Calculated properties

trigonal LaRhSn in P31m, gallium substituting for tin, 1 in 9 | hybrid DFT (HSE06) | density of states within about 0.4 eV of the Fermi energy 0.494 states/eV per atom
orthorhombic TiTaB3 in Cmcm, neutral tantalum monovacancy, 50-atom cell | HISS | density of states within about 0.4 eV of the Fermi energy 0.164 states/eV per atom
orthorhombic CaGa2Al in Pnma, neutral calcium on the gallium site (4-fold site), 32-atom cell | hybrid DFT (HSE06) | density of states within about 0.4 eV of the Fermi energy 0.209 states/eV per atom
rhombohedral Sc4IrPt2Zn in R-3m | vdW-DF3-opt2 | density of states within about 0.4 eV of the Fermi energy 0.612 states/eV per atom
rhombohedral Zr3TaS8 in R-3m, niobium substituting for tantalum, 1 in 4 | HSE06+D3(BJ) | density of states within about 0.4 eV of the Fermi energy 0.259 states/eV per atom
orthorhombic Y4Zn3Al in Pmmm, neutral yttrium monovacancy (next to 2 Al and 6 Zn), 32-atom cell | DFT-LDA | density of states within about 0.4 eV of the Fermi energy 0.840 states/eV per atom
cubic Ta3Pd in Pm-3n, neutral carbon interstitial defect, 32-atom cell | r²SCAN+SOC | density of states within about 0.4 eV of the Fermi energy 0.854 states/eV per atom
LaCo2 in P6/mmm | optB88-vdW | density of states within about 0.4 eV of the Fermi energy 1.099 states/eV per atom | spin polarization ratio near the Fermi energy -47.95 % | largest atomic spin magnetic moment 0.698 μ_B
cubic ZnAl5S8 in F-43m, selenium substituting for sulfur (next to 3 Al and 1 Zn), 1 in 32 | HSE03 (remark: doubtful) | density of states within about 0.4 eV of the Fermi energy 0.149 states/eV per atom
TaRuCoZn in F-43m, Fe substituting for Ru, 1 in 8 | BEEF-vdW | density of states within about 0.4 eV of the Fermi energy 0.331 states/eV per atom
Y2PdGa7 in P4mm, neutral H interstitial, 30-atom cell | hybrid DFT (HSE06) | density of states within about 0.4 eV of the Fermi energy 0.229 states/eV per atom
Ti2WSi2 in P4/mbm | DFT (PBEsol) | density of states within about 0.4 eV of the Fermi energy 0.461 states/eV per atom